Computed values

- monoclinic HfO₂ (space group P2₁/c), F–N complex (Fᵢ–N_O), charge -1, spin 1/2, on the O site with 3 Hf at a mean 2.08 Å, about C1 symmetry, nucleus: Hf with 6 O at 2.07 to 2.31 Å, 1 N at 2.10 Å and 1 F at 2.25 Å, 2.1 Å from the atom with the most spin: DD-PBE0 on HSE06 geometries (remark: this charge is never the stable one; the isotropic part lacks core polarization) isotropic component of the ¹⁷⁷Hf hyperfine tensor 4.22 MHz, ¹⁷⁷Hf dipolar HFC A_dip (A∥ = A_iso + 2A_dip) 2.34 MHz
- HfO₄Zr (space group Pc), interstitial N atom (Nᵢ), polar orthorhombic phase, Hf and Zr in alternate (001) planes, charge +2, spin 1/2, about C1 symmetry, nucleus: Hf with 7 O at 1.97 to 2.27 Å and 1 N at 2.37 Å, 2.37 Å from the atom with the most spin: DD-PBE0 on HSE06 geometries (remark: the isotropic part lacks core polarization) isotropic component of the ¹⁷⁷Hf hyperfine tensor -7.78 MHz, ¹⁷⁷Hf dipolar HFC A_dip (A∥ = A_iso + 2A_dip) 2.30 MHz
- HfO₄Si (space group I4₁/amd), N atom occupying an O lattice site (N_O), charge +3, spin 1, about C1 symmetry, nucleus: Hf with 8 O at 2.00 to 2.68 Å, 3.66 Å from the atom with the most spin: PBEsol on HSE06 geometries (remark: this charge is never the stable one; a lower, rearranged state exists; the isotropic part lacks core polarization) isotropic component of the ¹⁷⁷Hf hyperfine tensor 2.64 MHz, ¹⁷⁷Hf dipolar HFC A_dip (A∥ = A_iso + 2A_dip) 0.59 MHz
- GaInO₄Zn (space group P2/m), O–Hf complex (Oᵢ–Hf_In), Ga and Zn ordered in rows, charge 0, spin 1/2, on the In site with 6 O at a mean 2.19 Å, about Cs symmetry, nucleus: Hf with 7 O at 2.08 to 2.19 Å, part of the defect, 2.08 Å from the atom with the most spin: DD-PBE0 on HSE06 geometries (remark: this charge is never the stable one; the isotropic part lacks core polarization) isotropic component of the ¹⁷⁷Hf hyperfine tensor -28.8 MHz, ¹⁷⁷Hf dipolar HFC A_dip (A∥ = A_iso + 2A_dip) -0.94 MHz